First-principles data

According to PBEsol, LaAgV2O6 [P4/mmm] has a net moment of 0.18 μB per atom.
According to PET-OMat-S (machine-learned potential), B4NPAs2 [R3m] has a volume of 11.5 Å³ per atom.
At the PET-OMat-S (machine-learned potential) level, ScZn3Ag4 [Im-3m] shows a volume of 17.4 Å³ per atom.
According to LDA, AuCu3-type ScIn3 has a density of states within about 0.2 eV of the Fermi level of 0.485 states/eV per atom and a mean Fermi velocity of 5.811 10⁵ m/s.
According to rev-vdW-DF2, niobium disulphide (NbS2) [R-3m] has a density of states within about 0.2 eV of the Fermi level of 0.593 states/eV per atom and a mean Fermi velocity of 4.395 10⁵ m/s.
At the SevenNet-0 (machine-learned potential) level, Sc2Te2Se [I-4m2] shows an elastic constant C44 of 8.19 GPa, a Poisson's ratio (Hill average) of 0.383, a longitudinal speed of sound in a polycrystal of 3.733 km/s, a transverse speed of sound in a polycrystal of 1.626 km/s and an elastic Debye temperature of 175.2 K.
According to PET-OMat-S (machine-learned potential), Pb2CoZnS4 [P4/mmm] has an energy of formation of -0.24 eV per atom.
According to PBEsol, MgAu2PbSn2 [R3m] has a lattice constant a of 4.599 Å, a lattice constant c of 23.84 Å, a density of 9.841 g/cm³ and a mean distance to the nearest neighbour of 2.798 Å.
According to PBEsol, K3Na2Br5 [I4/mmm] (remark: without LO-TO splitting) has a top optical phonon of 168 cm⁻¹.
At the PBEsol level, Zr4Al2CN [P-3m1] (+1.2% biaxial strain in the (0001) plane) shows a volume of 16.8 Å³ per atom.
According to PET-MAD-S 1.6 (machine-learned potential), SrPbO2 [R-3m] (at p = 4 GPa) has a volume of 16.8 Å³ per atom.
According to PBE, InGaAl2As2Sb2 [Fmm2] has a lattice constant a of 8.600 Å, a lattice constant b of 8.639 Å, a lattice constant c of 12.13 Å, a density of 4.658 g/cm³ and a mean distance to the nearest neighbour of 2.583 Å.